Calculated properties

With DD-PBE0 on HSE06 geometries, we obtain for Tc substituting for Al (TcAl) in α-alumina (R3̄c) (charge +3, spin 1/2, about C1 symmetry, nucleus: Al with 6 O at 1.84 to 1.95 Å, 3.35 Å from the atom with the most spin) (remark: the sign means little, as η is near 1) an e²qQ/h of ²⁷Al of -2.98 MHz.

With r²SCAN on r²SCAN+rVV10 geometries, we obtain for a surface O atom (bonded to Ti, and to Ti of the adsorbate; accepting an H bond from O; 0.1 Å below the adsorbate-free surface's top heavy atom; one of 2 alike) beside the adsorbed product of the step O-H* + O-Ti(NEtMe)3* → (O)2Ti(NEtMe)2* + HNEtMe (earlier: Ti(NEtMe)4 binds at O-H and loses NEtMe as HNEtMe) on (001)-oriented anatase TiO₂ after surface hydroxylation (4.7 × 10¹⁴ terminal OH groups/cm²) (coverage = 0.78/nm2) (remark: the real surface's full reconstruction is left out; the product may have lower forms) a ground-state Bader charge of O of -1.16 e and an O Bader charge (core-hole state, incl. hole charge) of -0.74 e.